DFT results

At the HSE06 level, the CrRu2(1 0 0) surface in C2/m (4.6 Å film) shows a calculated E_g of 0.00 eV.
According to r2SCAN+D3(BJ), Nb3TeSe in Fmm2 (remark: doubtful: the average over energy may be far from the value at the Fermi level itself, and can even change the other way) has a D(E) averaged from about 0.4 eV below to about 0.4 eV above E_F of 0.517 states/eV per atom.
According to r2SCAN, Ca4FeNi2C5 in C2/m (remark: not the ground state; doubtful) has a bulk elastic modulus of 79 GPa.
According to PBEsol, a (001) film of CrIr2 (about 8 Å thick ({0001} on the underlying hexagonal axes), with Pd for the outermost Ir) has a magnetization M of 0.32 Bohr magnetons per atom.
At the SCAN+rVV10 level, the CsTiSeS2(1 1 0) surface in P-1 (13.7 Å film) shows an E_vac − E_CBM of 3.64 eV.
At the HSE06 level, the Ba2MgBi2(1 1 0) surface in Cmc2_1 (4.8 Å film) shows an IP of 3.46 eV.
According to PBEsol, Fe3IrSi4 in R3 has a lattice constant a of 6.358 Å and a lattice constant c of 7.825 Å.
At the PBEsol level, Mn substituting for Cr (site 2 of 2) in Cr2WMoC4 in Pmm2 (1 in 8) shows a substitution energy E_sub of 0.16 eV.
According to PET-OMat-S (machine-learned potential), sulfur at the phosphorus position (S_P) (next to 3 Pd) in La2PtPdP2 in P-6m2 (1 in 8) has a substitution energy E_sub of -0.27 eV.
At the AM05 level, Al2GaB3N6 in P31m (remark: doubtful: it includes the strain energy of another functional's geometry) shows a ΔH_mix relative to AlBN2 (P3m1) and GaBN2 (P3m1) of -1.106 meV atom⁻¹.
According to MACE-MPA-0 (machine-learned potential), Se substituting for Te in TaSiTe in P4/nmm (1 in 8) (remark: doubtful: it includes the strain energy of another functional's geometry) has a substitution energy E_sub of -0.45 eV.
According to r2SCAN, the Pt2Pd3Zn2(1 0 0) surface in C2/m (4.4 Å film) has a D(E) averaged from about 0.2 eV below to about 0.2 eV above E_F of 0.991 states/eV per atom.
According to PBEsol, the Rh2Ni(10-10) surface in P-3m1 (4.6 Å film) has a work function Φ of 5.12 eV.
At the r2SCAN level, gold at the tungsten position (Au_W) in WO3 in P4/nmm (1 in 8) shows a lattice constant a of 5.374 Å, a lattice constant c of 3.857 Å, an average nearest-neighbor distance at the 6-coordinate dopant site of 1.950 Å and a volumetric strain based on volume per atom of -0.659 %.
At the LDA level, the (010) surface of In2O3 in Pbcn (5.5 Å film) (remark: doubtful: it includes the strain energy of another functional's geometry) shows a surface formation energy of 1.54 J/m2.
According to WC, the MgLaNi2Si2(11-20) surface in P-3m1 (8.2 Å film) has a work function Φ of 3.54 eV.